Calculated properties

formula & space group & system & method & density of states within about 0.4 eV of the Fermi energy [states/eV per atom] \\
\hline
Ge (germanium) & P6_3/mmc & Mg substitutional (site 1 of 2), sublattice concentration 1/36 & PBEsol & 0.434 \\